First-principles data

1. ZB InP: HSE06@PBE theoretical VBM–CBM gap 1.38 eV [experiment: band gap = 1.35 eV (300 K)]
2. Au₂O₃ (Fdd2), (010) facet, 6.4 Å film: PBE (remark: doubtful: the gap is so narrow that the bands may be crossed or inverted) theoretical VBM–CBM gap 0.14 eV